Computed values

face-centered cubic Ni, uniaxial strain ε = +0.75% along [111]
functional: MACE-MPA-0 (machine-learned potential)
energy relative to the unstrained cell: 0.637 meV/atom
uniaxial stress, positive in tension: 2.484 GPa

anatase (TiO2), sheared by +0.75% between the [001] and [110] axes
functional: Buckingham (force field)
energy relative to the unstrained cell: 0.057 meV/atom
shear stress: 0.250 GPa

monoclinic BaBiO3 [C2/m], biaxial ε∥ = +3%, (001) plane
functional: PET-OMAD-S (machine-learned potential)
energy relative to the unstrained cell: 14.00 meV/atom
mean in-plane stress, positive in tension: 4.563 GPa

η-AuSn4 [Ccce], +1% uniaxial strain along [010]
functional: r2SCAN meta-GGA
remark: doubtful
energy relative to the unstrained cell: 0.452 meV/atom

MoPt2-type VNi2, biaxial ε∥ = +3.6%, (001) plane
functional: r2SCAN meta-GGA
remark: doubtful
energy relative to the unstrained cell: 36.97 meV/atom

Cd3STe2 [Imm2], biaxial ε∥ = -1%, (001) plane
functional: Stillinger-Weber (force field)
energy relative to the unstrained cell: 1.360 meV/atom
mean in-plane stress, positive in tension: -0.712 GPa

Ca3V2O8 [C2/m], -2.25% uniaxial strain along [010], other dimensions held
functional: r2SCAN meta-GGA
energy relative to the unstrained cell: 3.664 meV/atom
uniaxial stress, positive in tension: -3.629 GPa

Cd3Hg2Se2Te3 [Cm], biaxial ε∥ = -0.8%, (001) plane
functional: DFT (PBEsol)
remark: doubtful: it relaxed to a cell whose proportions differ from the given one's by over 8%
energy relative to the unstrained cell: 1.092 meV/atom
mean in-plane stress, positive in tension: -0.619 GPa

ZrMnGe [I4/mmm], uniaxial strain ε = +1.5% along [001]
functional: SCAN
remark: doubtful
energy relative to the unstrained cell: 2.473 meV/atom
uniaxial stress, positive in tension: 3.049 GPa

In6S7 [P21/m], -1.6% uniaxial strain along [010]
functional: DFT (PBEsol)
energy relative to the unstrained cell: 1.407 meV/atom
uniaxial stress, positive in tension: -1.232 GPa

Mn5Fe [Cm], under biaxial strain of +1.6% in the (100) plane, other dimensions fixed
functional: MEAM (force field)
energy relative to the unstrained cell: 5.664 meV/atom
mean in-plane stress, positive in tension: 4.428 GPa

Mn3Fe2Co2 [Fmmm], uniaxial strain ε = +0.8% along [001]
functional: PET-OMat-S (machine-learned potential)
energy relative to the unstrained cell: 0.455 meV/atom
uniaxial stress, positive in tension: 1.651 GPa

CdSe [P42/mnm], under biaxial strain of +4.5% in the (100) plane, other dimensions fixed
functional: PET-OMat-S (machine-learned potential)
energy relative to the unstrained cell: 34.25 meV/atom
mean in-plane stress, positive in tension: 3.498 GPa

Li3PSe4 [Pmn21], under biaxial strain of -2.4% in the (010) plane, other dimensions fixed
functional: DFT (PBEsol)
remark: doubtful: two programs disagree under PBEsol
energy relative to the unstrained cell: 5.114 meV/atom

SrPd5Ge2 [Immm], biaxial ε∥ = +3.6%, (001) plane
functional: PET-OMat-S (machine-learned potential)
energy relative to the unstrained cell: 22.20 meV/atom
mean in-plane stress, positive in tension: 5.285 GPa

PbCd3SeTe3 [Pmm2], biaxial ε∥ = +0.5%, (001) plane
functional: PET-OMat-S (machine-learned potential)
energy relative to the unstrained cell: 0.142 meV/atom
mean in-plane stress, positive in tension: 0.115 GPa

CaIn2SiO6 [Cc], under biaxial strain of -3.6% in the (001) plane, other dimensions fixed
functional: DFT (PBEsol)
energy relative to the unstrained cell: 24.57 meV/atom
mean in-plane stress, positive in tension: -8.854 GPa

LiMgFeO3 [Imm2], +1.5% uniaxial strain along [001]
functional: PET-OMat-S (machine-learned potential)
energy relative to the unstrained cell: 1.399 meV/atom
uniaxial stress, positive in tension: 3.291 GPa

Co3Ni [P63/mmc], ε = -2.4% along [1-100], all other strain components zero
functional: MACE-MPA-0 (machine-learned potential)
energy relative to the unstrained cell: 7.827 meV/atom
uniaxial stress, positive in tension: -9.978 GPa

Hf8Ni4As3P [Cm], biaxial ε∥ = -0.75%, (001) plane
functional: SevenNet-l3i5 (machine-learned potential)
energy relative to the unstrained cell: 0.928 meV/atom
mean in-plane stress, positive in tension: -1.171 GPa

CsRbH2 [P4/mmm], under biaxial strain of +2.4% in the (110) plane, other dimensions fixed
functional: AM05
energy relative to the unstrained cell: 2.560 meV/atom
mean in-plane stress, positive in tension: 0.633 GPa

SrPb2SnTe4 [P4/mmm], sheared by +2.25% between the [110] and [001] axes
functional: PET-OMat-S (machine-learned potential)
energy relative to the unstrained cell: 0.562 meV/atom
shear stress: 0.227 GPa

Fe3CoSi4 [R3], under biaxial strain of +3.6% in the (0001) plane, other dimensions fixed
functional: r2SCAN meta-GGA
remark: doubtful
energy relative to the unstrained cell: 40.31 meV/atom
mean in-plane stress, positive in tension: 14.99 GPa

wurtzite InAs, biaxial ε∥ = +0.8%, (10-10) plane
functional: DFT (PBEsol)
energy relative to the unstrained cell: 0.895 meV/atom
mean in-plane stress, positive in tension: 0.809 GPa

RuRh8 [I4/mmm], under biaxial strain of +2% in the (001) plane, other dimensions fixed
functional: PET-OMAD-S (machine-learned potential)
energy relative to the unstrained cell: 21.45 meV/atom
mean in-plane stress, positive in tension: 12.31 GPa

GeC [P63/mmc], uniaxial strain ε = -2.4% along [0001]
functional: DFT-LDA
energy relative to the unstrained cell: 1.780 meV/atom
uniaxial stress, positive in tension: -0.853 GPa

β-CuCNS [R3m], biaxial ε∥ = -3%, (10-10) plane
functional: r2SCAN meta-GGA
energy relative to the unstrained cell: 13.57 meV/atom
mean in-plane stress, positive in tension: -4.065 GPa

VReFe4 [F-43m], biaxial ε∥ = +1%, (001) plane
functional: MACE-MPA-0 (machine-learned potential)
energy relative to the unstrained cell: 2.657 meV/atom
mean in-plane stress, positive in tension: 3.473 GPa

chalcopyrite ZnSnP2, biaxial ε∥ = +2%, (110) plane
functional: r2SCAN meta-GGA
energy relative to the unstrained cell: 8.623 meV/atom
mean in-plane stress, positive in tension: 3.021 GPa

Sc3InN4 [Pm-3m], biaxial ε∥ = +2%, (001) plane
functional: DFT-LDA
energy relative to the unstrained cell: 11.52 meV/atom
mean in-plane stress, positive in tension: 7.783 GPa

GaAl3AsSb3 [P3m1], biaxial ε∥ = -1%, (10-10) plane
functional: r2SCAN meta-GGA
energy relative to the unstrained cell: 2.223 meV/atom
mean in-plane stress, positive in tension: -1.257 GPa

tetragonal perovskite BaTiO3, uniaxial strain ε = -1.2% along [110]
functional: vdW-DF-C09
energy relative to the unstrained cell: 1.758 meV/atom
uniaxial stress, positive in tension: -3.635 GPa